formula & space group & theory & result \\
\hline
tetragonal CeMn2Ga2C & P4/mmm & r²SCAN & volume per atom 15.7 A^3/atom \\
orthorhombic LiNiMn2F7 & Imma & r²SCAN+U & crystallographic density D_x 4.11 g/cm^3; E_compound − E_competing phases 95 meV/atom \\
trigonal ZnRhIO6 & P312 & r²SCAN & net magnetization 0.00 Bohr magnetons per atom \\
triclinic Na2(NO2)(NO3) & P1 & DD-r²SCANH & DD-r²SCANH direct–fundamental gap difference E_g,dir − E_g 0.13 eV \\